First-principles data

orthorhombic InGaAlN₃ (Imm2), neutral nitrogen vacancy defect (Vac_N) (next to 2 Ga and 2 In), 30-atom supercell, referenced to the pure elements by MACE-MPA-0+D3(BJ) (machine-learned potential) => formation energy 1.90 eV